Relaxed structures from a DFT study of a free-standing 0.97 nm diameter [10-10] nanowire of TaSi2 (P6222); 42 atoms per repeat

They can include metastable forms, forms that only their symmetry keeps from distorting, and reference structures, such as a clean host or a free molecule. Many lattices were held, and may come from another functional.

A wire (28 Si and 14 Ta atoms), relaxed in PBEsol:
42
Lattice="8.2839 0 0 0 19.1 0 0 -9.55 16.5411" pbc="T F F"
Si 2.534 2.703 4.692
Si 5.747 6.852 4.696
Si 5.666 2.652 4.995
Si 1.365 4.794 4.98
Si 6.916 4.761 4.981
Si 2.615 6.903 4.998
Ta 4.14 4.778 5.058
Ta 0.021 2.468 5.182
Ta 8.26 7.087 5.186
Si 0.675 1.153 7.22
Si 3.585 1.309 7.174
Ta 6.229 1.398 7.205
Ta 2.063 3.537 7.203
Si 4.758 3.551 7.173
Si 7.593 3.668 7.22
Si 0.687 5.883 7.221
Si 3.522 6.001 7.175
Ta 6.218 6.015 7.205
Ta 2.051 8.154 7.21
Si 4.695 8.243 7.179
Si 7.605 8.398 7.226
Si 7.605 1.152 9.315
Ta 2.051 1.396 9.331
Ta 6.218 3.535 9.336
Si 0.687 3.667 9.32
Si 7.593 5.881 9.321
Ta 2.063 6.013 9.338
Ta 6.229 8.152 9.336
Si 0.675 8.397 9.321
Si 4.695 1.307 9.362
Si 3.522 3.549 9.367
Si 4.758 5.999 9.368
Si 3.585 8.241 9.367
Ta 8.26 2.463 11.356
Ta 0.02 7.082 11.359
Si 2.614 2.647 11.543
Ta 4.14 4.772 11.483
Si 5.666 6.898 11.546
Si 1.365 4.756 11.561
Si 6.915 4.789 11.561
Si 5.746 2.698 11.846
Si 2.534 6.847 11.849

A wire (28 Si and 14 Ta atoms), relaxed in PBEsol:
42
Lattice="8.2839 0 0 0 19.1 0 0 -9.55 16.5411" pbc="T F F"
Si 2.551 2.665 4.739
Si 5.733 6.885 4.739
Si 5.673 2.658 4.99
Si 1.372 4.776 4.98
Si 6.912 4.774 4.98
Si 2.611 6.892 4.99
Ta 4.142 4.775 5.054
Ta 0.017 2.464 5.18
Ta 8.267 7.086 5.179
Si 0.679 1.158 7.223
Si 3.58 1.313 7.17
Ta 6.23 1.401 7.207
Ta 2.066 3.543 7.216
Si 4.758 3.552 7.17
Si 7.6 3.668 7.215
Si 0.684 5.882 7.215
Si 3.526 5.999 7.17
Ta 6.217 6.007 7.216
Ta 2.054 8.149 7.207
Si 4.703 8.237 7.17
Si 7.605 8.392 7.223
Si 7.605 1.158 9.318
Ta 2.054 1.401 9.334
Ta 6.217 3.543 9.325
Si 0.684 3.668 9.326
Si 7.6 5.882 9.326
Ta 2.066 6.007 9.326
Ta 6.23 8.149 9.334
Si 0.679 8.392 9.318
Si 4.703 1.313 9.371
Si 3.526 3.552 9.371
Si 4.758 5.998 9.371
Si 3.581 8.237 9.371
Ta 8.267 2.464 11.362
Ta 0.017 7.086 11.362
Ta 4.142 4.775 11.486
Si 2.611 2.658 11.551
Si 1.372 4.774 11.561
Si 6.912 4.776 11.561
Si 5.673 6.892 11.551
Si 5.733 2.665 11.802
Si 2.551 6.885 11.802

A wire (28 Si and 14 Ta atoms), relaxed in r2SCAN:
42
Lattice="8.2839 0 0 0 19.1 0 0 -9.55 16.5411" pbc="T F F"
Si 2.47 2.836 4.497
Si 5.814 6.714 4.497
Si 5.685 2.634 5.004
Si 6.95 4.711 4.981
Si 1.334 4.839 4.981
Si 2.599 6.916 5.004
Ta 4.142 4.775 5.057
Ta 0.054 2.457 5.193
Ta 8.23 7.093 5.193
Si 0.66 1.111 7.229
Si 3.613 1.26 7.198
Ta 6.225 1.373 7.214
Ta 2.054 3.504 7.16
Si 4.754 3.522 7.172
Si 7.581 3.668 7.235
Si 0.703 5.882 7.235
Si 3.53 6.028 7.172
Ta 6.229 6.046 7.16
Ta 2.059 8.177 7.214
Si 4.671 8.29 7.199
Si 7.624 8.439 7.229
Si 7.624 1.111 9.312
Si 4.671 1.26 9.343
Ta 2.058 1.373 9.327
Si 0.703 3.668 9.306
Si 7.581 5.882 9.307
Ta 6.225 8.177 9.327
Si 3.613 8.29 9.343
Si 0.66 8.439 9.312
Si 3.53 3.522 9.369
Ta 6.229 3.504 9.381
Ta 2.054 6.046 9.381
Si 4.754 6.028 9.37
Ta 8.23 2.457 11.348
Ta 0.054 7.093 11.348
Si 2.599 2.634 11.537
Ta 4.142 4.775 11.484
Si 5.685 6.916 11.537
Si 1.334 4.711 11.56
Si 6.95 4.839 11.56
Si 5.814 2.836 12.044
Si 2.47 6.714 12.044
